First-principles data

- wurtzite-phase AlN(0001) film with top and bottom RhAl(110) electrodes shorted together, 8 cation planes thick, CsCl-type RhAl strained to fit the film, abrupt single-domain model, polarized from bottom to top, with one N vacancy in the outermost layer at the bottom interface, one per 83 Å², neutral cell: LDA on r²SCAN+rVV10 geometries (remark: not checked against measurements; the electrode is strained by up to 6.4%; an electrode reconstructed) defect formation energy of the vacancy (chemical potential from N2 at 0 K, no correction applied) 2.61 eV
- (0001)-oriented wurtzite Al0.67Sc0.33N between short-circuited tantalum-terminated TaN(111) electrodes, 8 cation planes thick, ordered alloy with zigzag chains of the rarer cation, rock-salt TaN strained to fit the film, abrupt single-domain model, polarized from bottom to top, with one N vacancy in the outermost layer at the top interface, one per 55 Å², neutral cell: LDA on r²SCAN+rVV10 geometries (remark: not checked against measurements; the electrode is strained by up to 5.4%; an electrode reconstructed) defect formation energy of the vacancy (chemical potential from N2 at 0 K, no correction applied) 3.61 eV
- a shorted capacitor of wurtzite AlN (0001) between WSi2(110) electrodes, 8 cation planes thick, tetragonal WSi2 strained to fit the film, abrupt single-domain model, polarized from bottom to top, with one N vacancy in the outermost layer at the bottom interface, one per 75 Å², neutral cell: RPBE on r²SCAN+rVV10 geometries (remark: not checked against measurements; an electrode reconstructed) defect formation energy of the vacancy (chemical potential from N2 at 0 K, no correction applied) 2.58 eV
- a shorted capacitor of polar (Pca21) Hf0.5Zr0.5O2 (111) between Ir(111) electrodes, 6 cation planes thick, ordered alloy, fcc Ir strained to fit the film, abrupt single-domain model, polarization counted from cubic fluorite, polarized from bottom to top, with one O vacancy just under cation plane 2 from the bottom (by its place in the cubic fluorite), on a site that is threefold in the bulk, one per 45 Å², neutral cell: RPBE on r²SCAN+rVV10 geometries (remark: not checked against measurements; includes a local reversal of the film's polarization; the defect may be spread over several sites) defect formation energy of the vacancy (chemical potential from O2 at 0 K, no correction applied) 3.85 eV
- wurtzite-phase AlN(0001) layer between two aluminum (111) contacts held at the same potential, 8 cation planes thick, fcc Al strained to fit the film, abrupt single-domain model, polarized from bottom to top, with one N vacancy in the layer of cation plane 6 from the bottom, one per 58 Å², neutral cell: r²SCAN+rVV10 (remark: not checked against measurements; an electrode reconstructed) defect formation energy of the vacancy (chemical potential from N2 at 0 K, no correction applied) 5.90 eV, electron donation from the defect to the bottom electrode (BE) atoms by Bader partitioning 0.19, defect-induced change in total Bader electron population of the top electrode's host atoms -0.18
- wurtzite-phase AlN(0001) layer between two tungsten (110) contacts held at the same potential, 8 cation planes thick, bcc W strained to fit the film, abrupt single-domain model, polarized from bottom to top, with one N vacancy in the layer of cation plane 6 from the bottom, one per 42 Å², neutral cell: r²SCAN+rVV10 (remark: not checked against measurements) defect formation energy of the vacancy (chemical potential from N2 at 0 K, no correction applied) 5.74 eV, electron donation from the defect to the bottom electrode (BE) atoms by Bader partitioning 0.16, defect-induced change in total Bader electron population of the top electrode's host atoms 0.17
- wurtzite-phase Al0.67Sc0.33N(0001) layer between two iridium (111) contacts held at the same potential, 8 cation planes thick, ordered alloy with zigzag chains of the rarer cation, fcc Ir strained to fit the film, abrupt single-domain model, polarized from bottom to top, with one N vacancy in the outermost layer at the top interface, one per 55 Å², neutral cell: PBEsol on r²SCAN+rVV10 geometries (remark: not checked against measurements) defect formation energy of the vacancy (chemical potential from N2 at 0 K, no correction applied) 2.03 eV